First-principles data

Ge1 Pb1 Pd5 (R3m) by DFT (PBEsol) → density of states within about 0.2 eV of the Fermi level 0.604 states/eV per atom
Fe1 Pt1 (P4/mmm), constrained to the NiFe lattice by DFT (PBE) → density of states within about 0.2 eV of the Fermi level 0.676 states/eV per atom, mean Fermi velocity 4.864 10⁵ m/s, spin polarisation near the Fermi level 5.85 %, largest spin moment on one atom 2.675 μB; vs lab value: unstrained Fe1 Pt1 (CuAuI type, P4/mmm): ordered moment 2.8 μB (for Fe, 300 K, atomically ordered)
Mo7 Ti1 (P2/m) by AM05 → density of states within about 0.2 eV of the Fermi level 0.529 states/eV per atom
CuO (P42/mmc) by DFT (PBEsol) → density of states within about 0.2 eV of the Fermi level 0.541 states/eV per atom, mean Fermi velocity 3.037 10⁵ m/s